DFT results

Within r2SCAN meta-GGA, Co₂Rh (Cm, No. 8) is found to have an enthalpy of formation of 0.03 eV/atom. Within r2SCAN+rVV10, K2LiRhBr6 (P-3m1) is found to have a DOS effective mass md* of the conduction band of 3.1 mₑ, a conduction band effective density of states Nc at room temperature of 1.4e+20 cm^-3, an energy difference between the first and second conduction bands of 0.47 eV, a hole eff. mass of 3.5 mₑ, an effective hole mass for density of states calculations of 6.7 mₑ and a valence band effective density of states Nv at room temperature of 4.3e+20 cm^-3. Within r2SCAN meta-GGA, LaNi₄Zn₈ (I4/mmm, No. 139) is found to have an orbital-resolved DOS at EF for La 5d (eV⁻¹ per La atom) of 1.50, an orbital-resolved DOS at EF for La 4f (eV⁻¹ per La atom) of 0.076, an orbital-resolved DOS at EF for Ni 3d (eV⁻¹ per Ni atom) of 0.67 and an orbital-resolved DOS at EF for Zn 3d (eV⁻¹ per Zn atom) of 0.016. NaPb₂RhO₆ (R3, No. 146) was studied in r2SCAN meta-GGA, where its ρλ along the worst axis equals 80.1 ×10⁻¹⁶ Ω m².